## YGa₂AlN₄ (Pmm2), neutral aluminum-on-yttrium antisite defect (Al(Y)), pure-element reservoirs, 32-atom supercell
BLYP results
remark: doubtful: it includes the strain energy of another functional's geometry
formation energy: -0.87 eV

## Ti₂TaCu₆ (P6/mmm), (10-10) slab, t_film = 12.6 Å
SG4 results
work function φ: 4.56 eV

## PtNiAl2 (I-4m2), neutral Al-on-Pt antisite, 36-atom cell, from the pure elements
HSE06 results
remark: doubtful: it includes the strain energy of another functional's geometry
formation energy: 1.75 eV

## Nb₂CSe₂ (R-3m)
r²SCAN+rVV10 results
ΔE_f: -0.94 eV atom⁻¹

## Ba₂SnTe₃ (C2/c), (001) slab, t_film = 13.6 Å
HISS results
ionization potential (IP): 4.38 eV

## Ti₃S₄Se₂ (P3m1), tellurium-for-selenium substitution (Te(Se)) (site 2 of 2), site fraction 1/8
HISS results
density of electronic states g(E) within roughly 0.4 eV on either side of the Fermi level: 0.113 states/eV per atom

## RhSi₃As₂ (P1), iron-for-rhodium substitution (Fe(Rh)) (site 2 of 2), site fraction 1/6
r2SCAN results
lattice parameter a: 5.244 Å
b-axis lattice constant: 5.681 Å
c: 7.717 Å
average bond length at the dopant site (6 nearest neighbors): 2.387 Å
atomic volume change ΔΩ/Ω_0: -0.791 %

## K2CaBr4 (C2/m)
r²SCAN+D3(BJ)-ATM results
mean atomic volume: 32.7 Å³/atom

## Cs₂PbCl₂IBr (Fmm2)
optB88-vdW results
mean atomic volume: 41.0 Å³/atom

## Mn2Ir, (010) film, about 7 Å thick, with Co for the outermost Ir
PBEsol results
remark: doubtful: the cells may be in different spin or electronic states, so their differences needn't come from the stated change
density of electronic states g(E) within roughly 0.2 eV on either side of the Fermi level: 1.232 states/eV per atom
spin polarisation of the electronic states near the Fermi level: 9.93 %
largest single-site spin moment (m_max): 3.332 μB

## cubic perovskite BaNbO3 (Pm-3m), Ge substituting for Nb, 25% Ge
HSE12s results
density of electronic states g(E) within roughly 0.4 eV on either side of the Fermi level: 0.268 states/eV per atom

## InAl₄N₂P₃ (R3m), (11-20) slab, t_film = 3.6 Å
HSE06 results
ionization potential (IP): 6.15 eV